Computed values

[optB88-vdW] montroydite (HgO) [Pnma]: electron effective mass m* = 1.15 mₑ
[PET-OMAD-S (machine-learned potential)] GeSnC [Ima2]: heat of formation = 0.58 eV per atom